DFT results

Within r²SCAN, FeAl5 [P-62m] (spins ferromagnetic) (remark: doubtful) is found to have a volume of 14.1 Å³ per atom.